Simulation summary

[r2SCAN+rVV10] C11H11NO5Zn(-111) surface (P-1, No. 2), terminated by 3 H, with OH3 beneath: calculated surface band gap = 3.12 eV
[DFT (r2SCAN)] β-Si3N4 (P63/m), O on N's site next to Si on N's site: binding energy E_b (isolated defects minus complex) for (O_N–Si_N)^•• formed from O_N^• + Si_N^• = -0.68 eV, binding energy E_b (isolated defects minus complex) for (O_N–Si_N)^× formed from O_N^• + Si_N′ = 0.74 eV
[DFT (r2SCAN)] ZrMo2O8 (Pmn21): formation energy per atom = -2.53 eV atom⁻¹
[DFT (r2SCAN)] ZnxPd1−xS (x = 0.933) (F-43m, No. 216), statistically disordered mixed crystal: formation energy per atom = -0.90 eV atom⁻¹
[hybrid DFT (HSE06)] SnGeO4 (Cmmm, No. 65), Sb substitutional on Sn: trap level E_t − E_v (0/+) = 2.95 eV, trap depth E_c − E_t (0/+) = 0.02 eV
[r2SCAN+U] VxTi1−xO2 (x = 0.625) (Pmma, No. 51), statistically disordered mixed crystal (remark: The cell didn't keep the structure that is given, since the atoms of one kind of site moved 0.15 Å together, so its values are those of a distorted form): mean abs. μ_spin in V spheres = 0.81 μ_B
[DFT (r2SCAN)] Mo2Si (I4/mcm), (101) surface, ending in Mo over Si: work function = 4.28 eV
[r2SCAN with HSE06 band edges] NaCaSiO3(OH) (P21, No. 4), Li substitutional on Ca, in the growth that favours it most (remark: further charges may be stable): formation energy with the Fermi level at midgap = 0.49 eV
[DFT (r2SCAN)] TmRh3C (Pm-3m, No. 221), neutral Tm vacancy defect, Tm-rich: defect formation energy without geometry optimisation = 5.03 eV, change in total magnetic moment excluding 4f moments = 0.0 μ_B
[DFT (r2SCAN)] ZnSe (F-43m), Be migration by the vacancy mechanism, zinc-blende, on Zn's site, paired with a vacancy of Zn, charge -2: migration barrier in all three dimensions = 1.61 eV, energy of the highest-lying transition state in which the impurity atom moves = 1.61 eV
[r2SCAN+rVV10 with HSE06 band edges] chalcopyrite silver gallium diselenide (I-42d, No. 122), Se vacancy defect: zero-phonon line for hole capture in charge state -1 = 1.08 eV, reorganization energy for hole capture by the q = -1 defect = 0.21 eV, average phonon energy ⟨ħω⟩ for hole trapping at a defect of charge -1 = 19 meV, lower bound on the Huang–Rhys factor S for hole capture in charge state -1 = 11.1, classical activation barrier to radiationless hole capture at a centre of charge -1 = 0.92 eV, E_em (radiative h⁺ capture, initial charge -1) = 0.87 eV
[DFT (r2SCAN)] Ba2TiIrO6(100) surface (Fm-3m, No. 225), Ba2O2-terminated, with TiIrO4 beneath: work function = 1.90 eV